Calculated properties

the gas-phase reaction In(iPr-fmd)3 + NH3 → In(NH2)(iPr-fmd)2 + HiPr-fmd, iPr-fmd: N,N'-diisopropylformamidinato by transition-state theory on ωB97M(2)//PBE0-D3(BJ) (remark: not checked against measurements; the saddle lies below the separated products; the barrier from the reactants' complex may be much higher) -> log10 k_eff (s⁻¹) per molecule at 100 Pa co-reactant pressure and 200 °C 2.2, log10 k_eff (s⁻¹) per molecule at 100 Pa co-reactant pressure and 300 °C 2.4, log10 k_eff (s⁻¹) per molecule at 100 Pa co-reactant pressure and 400 °C 2.6